Simulation summary

We ran r²SCAN on r²SCAN+rVV10 geometries on a freestanding ZrO2 membrane with (001) faces and 6 cation layers, derived from the polar oIII polymorph (Pca2_1) (1×2 slab, polar direction c, coverage of 2 OH⁻ (positive face) and 2 H⁺ (negative face) per 53 Å² cell, 1 substitutional Ge per cell on the Zr sublattice in the negative face's first cation plane) (remark: not checked against measurements) and found that its energy to incorporate germanium from rutile-structured GeO2 while expelling monoclinic ZrO2 is -0.600 eV per Ge.
When an unsupported (101) nanosheet comprising 6 cationic layers of t-Hf0.5Zr0.5O2 (P42/nmc) (indexed on a 3.6 × 3.6 × 5.2 Å cell, Hf and Zr in alternate planes, bare, doped with 1 Ge for Hf per 45 Å² cell, dopants in the second cation layer) is calculated with LDA on r²SCAN+rVV10 geometries (remark: not checked against measurements), the energy to incorporate germanium from rutile-structured GeO2 while expelling monoclinic HfO2 is 0.220 eV per Ge and the change in vacuum-level offset upon doping (face nearer the dopants minus far face) is 0.08 eV.